r²SCAN-L predicts that Bi1 In4 La3 O12 (No. 6) (remark: doubtful: it includes the strain energy of another functional's geometry) has a ΔE_mix vs. Pnma BiInO₃ and Pnma LaInO₃ of 1.854 meV atom⁻¹.